Computed values

With r2SCAN+rVV10, we obtain for a loss peak (mostly the O-H stretch of hydrogen-bonded OH bonded to three Al) in the infrared difference spectrum (after less before, reacting groups only, field normal to the surface, 20 cm-1 line width) of the step O-H* + HfCl4 → O-HfCl3* + HCl on amorphous Al₂O₃ with 7.2 OH/nm² (1.1 nm² cell) (remark: such values missed their lab check in r2SCAN+rVV10; one small patch, and a learned potential made the glass; other bonds also changed, which the equation doesn't show; the product may have lower forms) a harm. freq. of 2180 cm-1.
With rev-vdW-DF2, we obtain for the band of the O-H stretch of weakly hydrogen-bonded OH bonded to Ga and W (one mode per cell) at the reacting site after the step O-WF5* + H2O → O-WF4(OH)* + HF (earlier: WF6 binds at O-H and loses F as HF) on amorphous InGaZnO₄ with 6.9 OH/nm² (1.2 nm² cell) (remark: such values missed their lab check in r2SCAN+rVV10; one small patch, and a learned potential made the glass; the product may have lower forms) a harm. freq. of 3534 cm-1.
Calculations on the band of the bend of CH bonded to two C and Ru (mixed with the bend of CH bonded to two C; the 3rd highest in wavenumber of 6 such; 2 modes per cell) at the reacting site before the step C5H5* + H* → CpH (earlier: CpH dissociates at a bond to H) on adsorbate-free Ru(0001) (1.0 nm² cell) with r2SCAN+rVV10 (remark: such values missed their lab check in r2SCAN+rVV10) yield an ω_harm (intensity-weighted mean) of 1051 cm-1 and a harmonic wavenumber ν̃ of the deuterated analogue (D instead of H) of 785 cm-1.
With RPBE, we obtain for a B_Ge-Si_Ge pair in diamond-cubic germanium [#227] (at the measured lattice, charge -1, C3v symmetry, local vibrational mode: the 3rd highest of 4, 2-fold degenerate) an ω_harm (64-site cell, 1 k-point) of 351 cm-1.
With HSE06 at r2SCAN's lattice, we obtain for C on As's site next to C on As's site in cubic BAs [F-43m] (charge 0, Cs symmetry, local vibrational mode: the 2nd highest of 12 found about its light atoms) (remark: the structure may be metastable in r2SCAN; further local modes may be missing) an ω_harm (64-site cell, 1 k-point) of 902 cm-1.
With r2SCAN+rVV10, we obtain for the band of the O-H stretch of OH bonded to three La (2 modes per cell) at the reacting site before the step O-H* + SiMe3(NMe2) → O-SiMe3* + HNMe2 on (0001)-oriented hexagonal La₂O₃ with a hydroxylated surface (OH coverage: 10.0 nm⁻²) (1.2 nm² cell) (remark: such values missed their lab check in r2SCAN+rVV10; one of several forms of this termination) an ω_harm (intensity-weighted mean) of 3807 cm-1, an anharmonic frequency (Morse estimate) of 3620 cm-1 and a harmonic wavenumber ν̃ of the deuterated analogue (D instead of H) of 2772 cm-1.
With DFT (PBEsol), we obtain for the band of the antisymmetric N-C stretch of CH3 bonded to N (mixed with the rock of CH3 bonded to N; the higher in wavenumber of 2 such; one mode per cell) at the reacting site after the step SiMe3* → SiMe2* + Me* (earlier: SiMe3(NMe2) dissociates at its bond to NMe2) on adsorbate-free Al(111) (1.1 nm² cell) (remark: such values missed their lab check in r2SCAN+rVV10; the product may have lower forms) a harm. freq. of 1109 cm-1.
With rev-vdW-DF2, we obtain for the band of the antisymmetric Si-N stretch of NH bonded to two Si (one mode per cell) on amorphous Si3N4 with 4.3 F and 4.3 NH per nm² (1.2 nm² cell) (remark: such values missed their lab check in r2SCAN+rVV10; one small patch, and a learned potential made the glass) a harm. freq. of 934 cm-1.
With HSE06 at r2SCAN's lattice, we obtain for a C_O-C_O pair in ferroelectric orthorhombic hafnium oxide (charge +2, at a 4-fold site of O, C1 symmetry, local vibrational mode: the only one, mainly a stretch of C-C) (remark: its lab check passed, but had no case like this) a harm. freq. of 1914 cm-1.
With DFT (r2SCAN), we obtain for a Ga_Si-P_C pair in 4H-silicon carbide (4H polytype, charge 0, Cs symmetry, local vibrational mode: the only one, in a phonon gap) (remark: its lab check passed, but had no case like this) a harm. freq. of 644 cm-1.
With HSE06 at r2SCAN's lattice, we obtain for a Vac_Cd-Hᵢ pair in zinc blende cadmium telluride [#216] (charge -1, C3v symmetry, local vibrational mode: the highest of 2, mainly a stretch of Te-H) an ω_harm (64-site cell, 1 k-point) of 2083 cm-1.
Calculations on a Mo_W-Hᵢ pair in 2H-tungsten disulfide [#194] (2H polytype, at the measured lattice, charge +1, Cs symmetry, local vibrational mode: the 2nd highest of 5) with DFT (PBEsol) yield a harm. freq. of 1578 cm-1.
With rev-vdW-DF2, we obtain for the band of the C-C stretch of CH bonded to two C and Hf (the lower in wavenumber of 2 such; 2 modes per cell) at the reacting site after the step O-Hf(C5H5)2Cl* + H2O → O-Hf(C5H5)2(OH)* + HCl (earlier: HfCp2Cl2 binds at O-H and loses Cl as HCl) on α-cristobalite SiO2(101) with 4.9 single silanols per nm² (1.6 nm² cell) (remark: such values missed their lab check in r2SCAN+rVV10; the product may have lower forms) an ω_harm (intensity-weighted mean) of 1128 cm-1.
Calculations on a vacancy of As next to interstitial H in zinc-blende AlAs [F-43m] (charge -1, Cs symmetry, local vibrational mode: the 3rd highest of 5, a bend or wag of H across its bonds to Al and Al) with PBEsol at r2SCAN's lattice yield an ω_harm (64-site cell, 1 k-point) of 446 cm-1.
With rev-vdW-DF2, we obtain for the band of the antisymmetric Ru-O stretch of O bonded to three Cu and Ru (mixed with the symmetric Cu-O stretch of O bonded to three Cu; antisymmetric Cu-O stretch of O bonded to three Cu and Ru; one mode per cell) at the reacting site after the step RuO4 → RuO3* + O* on adsorbate-free Cu(111) (0.9 nm² cell) (remark: such values missed their lab check in r2SCAN+rVV10; the product may have lower forms) a harm. freq. of 516 cm-1.
With rev-vdW-DF2, we obtain for the band of the torsion of CH3 bonded to three Mo (mixed with the rock of CH3 bonded to three Mo; one mode per cell) at the reacting site after the step AlMe3 → AlMe2* + Me* on adsorbate-free Mo(110) (1.1 nm² cell) (remark: such values missed their lab check in r2SCAN+rVV10; the product may have lower forms) a harm. freq. of 465 cm-1.
Calculations on a Be_In-P_In pair in zinc blende indium phosphide (charge +1, Cs symmetry, local vibrational mode: the highest of 14 found about its light atoms) with RPBE at r2SCAN's lattice (remark: further local modes may be missing; the cell may be too small) yield an ω_harm (64-site cell, 1 k-point) of 516 cm-1.
With RPBE at r2SCAN's lattice, we obtain for a Mg_Hf-Si_Hf pair in HfZrO₄ (HZO) [#7] (polar orthorhombic phase, Hf and Zr in alternate (001) planes, charge -2, C1 symmetry, local vibrational mode: the 2nd highest of 3) (remark: its lab check passed, but had no case like this) a harm. freq. of 866 cm-1.
Calculations on the band of the bend of CH bonded to two C and W (mixed with the C-C stretch of CH bonded to two C and W; the 4th highest in wavenumber of 7 such; 2 modes per cell) at the reacting site after the step aniline → NHPh* + H* (aniline dissociates at a bond to H) on adsorbate-free W(110) (1.1 nm² cell) with rev-vdW-DF2 (remark: such values missed their lab check in r2SCAN+rVV10; the product may have lower forms) yield an ω_harm (intensity-weighted mean) of 939 cm-1.
Calculations on the band of the antisymmetric Ge-Si stretch of Si bonded to two Cl and two Ge (mixed with the skeletal bend at Si bonded to two Cl and two Ge; one mode per cell) at the reacting site after the step SiCl2(g) → SiCl2* (at neighbouring atoms of two dimers in one row (bare Ge and bare Ge)) on pristine Si(001)(2×1) (2.4 nm² cell) with rev-vdW-DF2 (remark: the product may have lower forms) yield a harm. freq. of 311 cm-1.
With DFT (r2SCAN), we obtain for a Si_In-Oᵢ pair in bixbyite indium oxide (charge -1, C1 symmetry, further mode above the host's phonon bands: the only one, largest on an O with 3 In as neighbours) (remark: further local modes may be missing) a harm. freq. of 691 cm-1.
Calculations on an O_S-Ti_Mo pair in 2H-molybdenum disulfide [#194] (2H polytype, at the measured lattice, charge 0, Cs symmetry, local vibrational mode: the 3rd highest of 4) with hybrid DFT (HSE06) (remark: may lie within the host's longitudinal optical band) yield a harm. freq. of 490 cm-1.
With PBEsol at r2SCAN's lattice, we obtain for Cl on O's site next to interstitial H in monoclinic ZrO2 [P21/c] (charge -1, at a 3-fold site of O, C1 symmetry, local vibrational mode: the 3rd highest of 3) an ω_harm (72-site cell, 1 k-point) of 854 cm-1.
With HSE06 at r2SCAN's lattice, we obtain for a B_Ga-Vac_Ga pair in wurtzite gallium nitride [#186] (charge 0, C1 symmetry, local vibrational mode: the highest of 6) (remark: the ground state's spin is unsure) a harm. freq. of 823 cm-1.